First-principles data

crystal; symmetry; case; method; density of states N(E) averaged over approximately E_F ± 0.4 eV [states/eV per atom]; strain energy [meV per atom]; average in-plane stress (σ_xx + σ_yy)/2 (tensile > 0) [GPa]
V4GaS8; F-43m; +1.5% biaxial strain in the (001) plane; DFT-r2SCAN; 0.663; 3.416; 2.110